- Mg$_8$Sn$_8$Sb$_{15}$Te [C2, No. 5]: HSEsol ρ$_{calc}$ 4.74 g cm⁻³, energy above the lowest-energy combination of other phases 62 meV per atom